{"formula": "In5GaAs5Sb", "sg": "P3m1", "xc": "PBEsol", "lattice parameter a [angstrom]": 4.293, "lattice parameter c [angstrom]": 21.28}